A (110) slab of Heusler MnCo2Si (Fm-3m) (slab thickness = 5.9 Å) was studied in PBEsol, where its average distance from each atom to its closest neighbor equals 2.350 Å, its height difference between the highest and lowest nuclei in the film equals 4.144 Å and its closest atom–atom distance equals 2.280 Å.